## α-cristobalite SiO2(101) surface with a single-silanol density of 4.9 nm⁻², reaction O-H* + NiCp2 → O-Ni(C5H5)* + CpH (first ligand exchange), 1.63 nm² cell
rev-vdW-DF2//r2SCAN+rVV10 results
remark: r2SCAN+rVV10 missed its lab check on barriers; its electronic state is in doubt
activation energy with respect to the adsorbed reactant: 1.03 eV
ETS relative to separated reactants: 0.46 eV
backward barrier from the adsorbed products: 0.58 eV

## hydrogen-passivated (2×1) reconstruction of the silicon (001) surface, outside the reaction site, reaction AsH2* + H* → AsH* + H2(g) (elimination from an adsorbed fragment; the group's H leaves with the other site's H, and its As atom bonds to that site) at the two atoms of one dimer (Si-AsH2 and Si-H), 2.36 nm² cell
HSE06-D3(BJ)//r2SCAN+rVV10 with a CCSD(T) cluster correction results
remark: not checked against measurements; a structure isn't fully relaxed
reaction barrier: 2.61 eV
backward barrier from the adsorbed products: 1.67 eV

## H-terminated GaN(0001), reaction In(CH3)3(g) + H* → In(CH3)2* + CH4(g) (exchange with a surface group; the molecule's C atom bonds to the surface group's H atom, and the rest of the molecule stays on the surface) at a surface Ga atom, H on three top atoms in four, 1.05 nm² cell
rev-vdW-DF2//r2SCAN+rVV10 results
remark: not checked against measurements; other bonds change too
Ea (relative to the path's starting point): 2.31 eV
ETS relative to separated reactants: 0.76 eV

## otherwise H-covered Si(110), reaction SiH2Cl2(g) → SiH2Cl* + Cl* (dissociative adsorption; SiH2Cl goes to the Ge atom and Cl to the Si atom) at two bonded surface atoms (bare Si and bare Ge), 1.25 nm² cell
HSE06-D3(BJ)//r2SCAN+rVV10 results
remark: r2SCAN+rVV10 missed its lab check on barriers
activation energy with respect to the adsorbed reactant: 0.17 eV
ETS relative to separated reactants: -0.34 eV
barrier for the reverse reaction: 1.90 eV
max(Ej − Ei) over all states i and later states j of the reaction path: 0.17 eV

## amorphous Si3N4 with 4.3 NH2 and 4.3 NH per nm², reaction N-H* + HfCp(OMe)3 → N-Hf(C5H5)(OMe)2* + MeOH (HfCp(OMe)3 = (cyclopentadienyl)trimethoxohafnium), 1.16 nm² cell
rev-vdW-DF2//r2SCAN+rVV10 results
remark: r2SCAN+rVV10 missed its lab check on barriers; its edge-sharing tetrahedra may be unusually reactive; one patch of a glass that a learned potential made; the slab has a lower form
energy barrier with respect to the adsorbed state: 0.65 eV
ETS relative to the separated reactants: -0.38 eV

## bare Ru(0001), reaction SiMe2(nBu)(NMe2) → SiMe2(nBu)* + NMe2* (SiMe2(nBu)(NMe2) = butyl(dimethylamino)dimethylsilane), 1.01 nm² cell
rev-vdW-DF2//r2SCAN+rVV10 results
remark: r2SCAN+rVV10 missed its lab check on barriers; a lower path may exist; crowded by its periodic images
energy barrier with respect to the adsorbed state: 1.05 eV
ETS relative to the separated reactants: -0.36 eV

## AlN(0001) fully covered by NH2 and NH3 in a 3:1 ratio, one per top Al site, reaction N-H* + Hf(NMe2)4 → N-Hf(NMe2)3* + HNMe2 (Hf(NMe2)4 = tetrakis(dimethylamido)hafnium), 1.00 nm² cell
rev-vdW-DF2//r2SCAN+rVV10 results
remark: r2SCAN+rVV10 missed its lab check on barriers; crowded by its periodic images; the polar slab has an unscreened field
energy barrier with respect to the adsorbed state: 0.78 eV
ETS relative to the separated reactants: 0.14 eV

## fluorinated α-Al2O3 (0001) surface with an F coverage of 10.2 nm⁻², ligand transfer F* + Si(CH3)4 → CH3* + SiF(CH3)3, which hands CH3 to a top Al atom (originally bonded to 2 O and 2 F), 1.37 nm² cell
RPBE//r2SCAN+rVV10 results
remark: r2SCAN+rVV10 missed its lab check on barriers; a higher saddle may lie on the way; the starting site has a lower form
reaction barrier with respect to the adsorbed reactant: 1.35 eV
transition state energy with respect to the separated reactants: 1.75 eV
backward barrier from the adsorbed product state: 1.24 eV
overall barrier including desorption (largest rise from any state to a later one): 1.75 eV

## bare Si-Co-Si-terminated CoSi2(111) surface, reaction BuSH → C4H8* + HS* + H* (in which further bonds part too; BuSH = butanethiol), 1.10 nm² cell
rev-vdW-DF2//r2SCAN+rVV10 results
remark: r2SCAN+rVV10 missed its lab check on barriers; a structure isn't fully relaxed
energy barrier with respect to the adsorbed state: 1.06 eV
ETS relative to the separated reactants: -0.06 eV

## a-HfO2 with 6.7 F/nm², ligand transfer F* + SnCl4 → Cl* + SnFCl3, which hands Cl to a top Hf atom (originally bonded to 5 F and 1 O), 1.19 nm² cell
r2SCAN+rVV10 results
remark: this method missed its lab check on barriers; a higher saddle may lie on the way; a lower path may exist; one patch of a glass that a learned potential made; the barrier may be largely the molecule's release from another site; the surface is metastable, as it has a lower form
reaction barrier with respect to the adsorbed reactant: 0.76 eV
transition state energy with respect to the separated reactants: -0.48 eV
backward barrier from the adsorbed product state: 0.21 eV
overall barrier including desorption (largest rise from any state to a later one): 1.80 eV

## H-covered (11-20) face of 4H-SiC, reaction SiH2(g) + H* → SiH3* (insertion in a surface bond) at a surface Si atom, 1.07 nm² cell
rev-vdW-DF2//r2SCAN+rVV10 results
remark: not checked against measurements
activation energy with respect to the adsorbed reactant: 0.09 eV
barrier for the reverse reaction: 1.55 eV

## bare molybdenum(110), reaction MoO2Cl2 → MoO2Cl2* (between the inhibitors) at a full inhibitor layer of butylamine (bound by BuNH2 → C4H10N* + ½ H2; 5.9 per nm²), less one molecule per cell,, 1.54 nm² cell
optB88-vdW//r2SCAN+rVV10 results
remark: not checked against measurements; the adsorbed precursor is ionized, so this holds only at about one per cell; the inhibitors move aside, over an unknown barrier; the top may be a constrained point on the way into the layer
energy barrier with respect to the adsorbed state: 1.33 eV